PBEsol predicts that Ag$_3$CuAl$_2$ in P4mm has a lowest zone-centre optic mode frequency (negative when imaginary) of 67.40 1/cm. r2SCAN+D3(BJ) predicts that a Cl atom occupying a S lattice site in Sb$_2$SSe$_2$ in R3m (1/7 substitution) has a unit-cell parameter a of 4.031 Å.